Calculated properties

Formula	Symmetry	System	Theory	Remark	Result	measured
Li₄SnRuO₆	C2, monoclinic	-	r²SCAN	-	Curie–Weiss temperature 45 K	-
Pt₂Sc₂O₇	Fd-3m, cubic	neutral point defect V_Pt, Pt-rich limit	r²SCAN	ends as Sc on Pt's site, 4.9 Å from a vacancy of Sc	formation energy 5.9 eV	-
ZrFeAs	Pnma, orthorhombic	-	r²SCAN + spin-orbit coupling	-	orbital magnetic moment of zirconium with spins along the b axis -0.006 μ_B; μ_orb of Zr (spins ∥ a) -0.008 μ_B; μ_orb of Fe (spins ∥ a) 0.075 μ_B	-
MnAu₃	P4/mmm, tetragonal	-	r²SCAN + spin-orbit coupling	-	Mn orbital moment for magnetization along the c axis 0.007 μ_B; orbital magnetic moment of manganese with spins along the b axis -0.002 μ_B	-
ZnO	P6₃mc, hexagonal	-	GW (G0W0 from r²SCAN)	-	calculated lowest direct bandgap 2.99 eV; calculated Eg^SOC 2.97 eV; calculated direct gap Eg,dir with spin-orbit coupling included 2.97 eV	ZnO (phase not stated): band gap 3.4 eV (bulk, experimental value); ZnO (wurtzite, P63mc): band gap 3.4 eV (300 K)
IrBr₃	C2/m, monoclinic	193Ir Mössbauer spectrum	r²SCAN+rVV10	-	Ir Mössbauer ΔEQ 0.52 mm/s; principal component of the electric field gradient at the iridium site 3.40 ×10²¹ V/m²; Ir-site field-gradient asymmetry parameter 0.03	-
La₃Si₆N₁₁	P4bm, tetragonal	-	r²SCAN	-	switching energy barrier ΔE (upper limit) 290 meV atom⁻¹; upper limit on the depth of the polar energy well 290 meV atom⁻¹; upper limit of the intrinsic coercive field 51.3 MV/cm	-
FeNiPt₂	I4/mmm, tetragonal	-	r²SCAN + spin-orbit coupling	-	Fe orbital moment for magnetization along the c axis 0.082 μ_B; Ni orbital moment for magnetization along the c axis 0.038 μ_B; Pt orbital moment for magnetization along the c axis 0.088 μ_B; μ_orb of Fe (spins ∥ a) 0.084 μ_B; μ_orb of Ni (spins ∥ a) 0.022 μ_B; μ_orb of Pt (spins ∥ a) 0.094 μ_B	-
Pt₂ZrIn	P6₃/mmc, hexagonal	-	r²SCAN	-	principal component of the electric field gradient at the platinum site -13.8 ×10²¹ V/m²; Pt-site field-gradient asymmetry parameter 0.00	-
tantalum carbide (100) deposited on Ga₃PO₇ (11-20)	-	-	r²SCAN+rVV10	-	interface dipole -0.93 eV	-
Ca₂Sc₂Si₂O	I4/mmm, tetragonal	holes	HSE06 + spin-orbit coupling	-	absolute Seebeck coefficient S(T = 300 K) at doping level N = 1e+18 cm⁻³ -18 μV/K; absolute Seebeck coefficient S(T = 300 K) at doping level N = 1e+19 cm⁻³ -14 μV/K; absolute Seebeck coefficient S(T = 300 K) at doping level N = 1e+20 cm⁻³ 32 μV/K; absolute Seebeck coefficient S(T = 300 K) at doping level N = 1e+21 cm⁻³ 16 μV/K	-
stannite CuZn₂InSe₄	-	-	HSE06 + spin-orbit coupling	-	intrinsic Seebeck coefficient at 900 K -542 μV/K	-
Nb₂IrS₆	C2/m, monoclinic	-	r²SCAN+rVV10	-	principal component of the electric field gradient at the iridium site 11.3 ×10²¹ V/m²; Ir-site field-gradient asymmetry parameter 0.11; Ir quadrupolar coupling magnitude 222 MHz; position of the highest-frequency peak in the iridium NQR spectrum 111 MHz	-
RbAuBr2	R-3m	197Au Mössbauer spectrum	r²SCAN+rVV10	-	Au Mössbauer ΔEQ -3.94 mm/s; principal component of the electric field gradient at the gold site -37.2 ×10²¹ V/m²; Au-site field-gradient asymmetry parameter 0.00	-
Ca₀.₈Si₀.₂O₁.₂ on silicon	-	-	r²SCAN with hybrid band edges	a learned potential made the glass; this method failed its lab check	conduction band offset of Ca₀.₈Si₀.₂O₁.₂ with respect to Si 1.856 eV	-
Sr₃Pd₂Au₂Si₄	Immm, orthorhombic	197Au Mössbauer spectrum	r²SCAN	-	Au Mössbauer ΔEQ 4.38 mm/s; principal component of the electric field gradient at the gold site 40.9 ×10²¹ V/m²; Au-site field-gradient asymmetry parameter 0.23	-